Computed values

vdW-DF-C09 run on TiSiO4 (P63mc) (remark: doubtful: it includes the strain energy of another functional's geometry) finished: energy of mixing from SiO2 and TiO2 in the P63/mmc structure = -18.45 meV/atom